First-principles data

At the r2SCAN level, sigma-phase Ta$_{2}$Al shows an RMS Fermi velocity v$_{F}$,rms of 2.53 10⁵ m/s, an ω$_{p}$ (E ∥ a) of 2.12 eV, a ħω_p,b of 2.12 eV and a c-axis plasma frequency of 2.58 eV.
According to r2SCAN, Cu4Au3Al2 (P-1) has an RMS Fermi velocity v$_{F}$,rms of 9.61 10⁵ m/s, an ω$_{p}$ (E ∥ a) of 7.43 eV, a ħω_p,b of 6.99 eV and a c-axis plasma frequency of 6.35 eV.
According to r2SCAN, Sc$_{2}$AlB$_{2}$ (#65) has an RMS Fermi velocity v$_{F}$,rms of 5.45 10⁵ m/s, an ω$_{p}$ (E ∥ a) of 4.92 eV, a ħω_p,b of 3.28 eV and a c-axis plasma frequency of 3.31 eV.
According to r2SCAN, Sr$_{5}$Ge$_{3}$ (#140) has an RMS Fermi velocity v$_{F}$,rms of 2.49 10⁵ m/s, an ω$_{p}$ (E ∥ a) of 1.36 eV, a ħω_p,b of 1.36 eV and a c-axis plasma frequency of 0.61 eV.